Simulation summary

With MS2, we obtain for ZrF (zirconium monofluoride) (No. 131) a density of states within about 0.4 eV of the Fermi level of 0.751 states/eV per atom.